compound & system & method & remark & segregation energy from its most stable site in bulk Cu (negative if bound) (most stable site) [eV] \\
\hline
Ta at the fcc Cu Σ13(320)[001] STGB & 1.45 solutes per nm² of boundary & RPBE & the same calculation in r2SCAN missed its lab check & -0.59 \\